Calculated properties

## Ti3In2 (space group R-3m, #166), (10-11) surface, 11.7 Å thick
r2SCAN meta-GGA results
remark: doubtful: it includes the strain energy of another functional's geometry
surface energy: 1.5 J/m2